When a (010) slab of Mg$_2$PtAg$_3$O$_6$ [#12] (13.8 Å slab) is calculated with DFT-LDA (remark: doubtful: it includes the strain energy of another functional's geometry), the surface energy σ is 1.2 J/m^2.

We ran DFT (PBEsol) on the (110) surface of Mg2C [Fm-3m] (3.8 Å film) and found that its surface energy σ is 1.3 J/m^2.

When the (100) surface of MnCoSn4 [I422] (9.6 Å film) is calculated with MACE-MPA-0 (machine-learned potential), the surface energy σ is 0.7 J/m^2.

When a (11$\bar{2}$0) slab of MnFeCoNi [#156] (3.7 Å slab) is calculated with PET-OMat-S (machine-learned potential), the surface energy σ is 2.4 J/m^2.

When a (010) slab of MgCdTe$_2$ [#8] (4.6 Å slab) is calculated with r2SCAN meta-GGA, the surface energy σ is 0.3 J/m^2.

When a (010) slab of Pb$_3$SeTe$_2$ [#15] (6.7 Å slab) is calculated with DFT-LDA (remark: doubtful: it includes the strain energy of another functional's geometry), the surface energy σ is 0.6 J/m^2.

We ran DFT-LDA on the (001) surface of SrNi4P2 [P42/mnm] (8.7 Å film) (remark: doubtful: it includes the strain energy of another functional's geometry) and found that its surface energy σ is 1.7 J/m^2.

When a (010) slab of Ir$_5$Pt [#65] (11.6 Å slab) is calculated with vdW-DF-cx (remark: doubtful: it includes the strain energy of another functional's geometry), the surface energy σ is 4.1 J/m^2.